Calculated properties

Calculations on a silicon-for-carbon substitution in Mg$_{2}$C$_{3}$ (space group Pnnm) (site 4g at 0.21 0.88 0) with r²SCAN with HSE06 band edges yield a number of unpaired electrons (q = +1) of 1 and a number of unpaired electrons (q = 0) of 0.00. Calculations on a hydrogen interstitial in chalcopyrite AgGaTe$_{2}$ with DD-RSH-CAM yield a transition level ε(+/-) measured from the VBM of 0.89 eV and a transition level ε(+/-) measured down from the CBM of 0.70 eV. Calculations on SrVO$_{3}$(11$\bar{1}$) surface (space group P2$_{1}$/m) (O-terminated, with 2 O beneath, from the bulk band edges) with HSE06 yield a VBM depth below vacuum of 5.15 eV. With HSE06, we obtain for ZrPtSn(110) surface (space group F$\bar{4}$3m) (ZrPtSn-terminated, with ZrPtSn beneath, from the bulk band edges) a VBM depth below vacuum of 4.66 eV. With HSE06, we obtain for EuAl$_{3}$(BO$_{3}$)$_{4}$(001) surface (space group C2) (O-terminated, with O and B beneath, from the bulk band edges) a conduction band minimum below the vacuum level of 5.13 eV. Calculations on Ti$_{6}$Pb$_{2}$O(10$\bar{1}$0) surface (space group P$\bar{3}$m1) (TiPb-terminated, with 2 Ti beneath) with r2SCAN yield a change in distance of the outermost Ti atoms from the slab midplane on relaxation of -0.09 Å and a change in distance of the outermost Pb atoms from the slab midplane on relaxation of 0.12 Å. With r²SCAN+rVV10, we obtain for Sb$_{2}$F$_{7}$(011) surface (space group P2$_{1}$/m) (terminated by a half layer of F, with a half layer of F and F beneath) a specific surface energy of 0.27 J m⁻². Calculations on a bromine-for-selenium substitution in ScPSe$_{3}$S (space group P$\bar{1}$) (site 2i at 0.41 0.26 0.37) with r²SCAN+rVV10 with HSE06 band edges yield a number of unpaired electrons (q = +1) of 0.00, a number of unpaired electrons (q = 0) of 1 and a number of unpaired electrons (q = -1) of 0.00.